{"compound": "trigonal HfAgKF6", "space_group": "P312", "method": "PET-MAD-S 1.6 (machine-learned potential)", "stiffness matrix element C44 [GPa]": 13.18, "Voigt-Reuss-Hill Poisson ratio ν_VRH": 0.345, "longitudinal acoustic velocity (polycrystalline average) [km s⁻¹]": 2.821, "transverse acoustic velocity v_T in polycrystalline form [km s⁻¹]": 1.373, "Debye temperature Θ_D from the average sound velocity [K]": 174.2}
{"compound": "LuVN2", "space_group": "P63/mmc", "method": "PET-MAD-S 1.6 (machine-learned potential)", "stiffness matrix element C44 [GPa]": 148.8, "Voigt-Reuss-Hill Poisson ratio ν_VRH": 0.216, "longitudinal acoustic velocity (polycrystalline average) [km s⁻¹]": 6.636, "transverse acoustic velocity v_T in polycrystalline form [km s⁻¹]": 3.993, "Debye temperature Θ_D from the average sound velocity [K]": 599.3}